{"formula": "perovskite Ti₃AlC", "case": "r2SCAN lattice parameters and atomic positions", "xc": "r2SCAN meta-GGA", "remark": "the lattice has imaginary phonons at 295 K in one or more functionals", "vF (Fermi-surface average) [×10⁵ m/s]": 3.30}
{"formula": "a-TiO₂ with an OH site density of 4.1 sites/nm²", "case": "reaction Hf(OtBu)4 → Hf(OtBu)3* + OtBu* (Hf(OtBu)4 = tetrakis(tert-butoxo)hafnium), surface cell area 1.46 nm²", "xc": "HSE06-D3(BJ)//r²SCAN+rVV10", "remark": "r2SCAN+rVV10 missed its lab check on barriers; crowded by its periodic images; one patch of a glass that a learned potential made", "barrier height measured from the adsorbed state [eV]": 0.37, "ETS relative to the separated reactants [eV]": -2.30}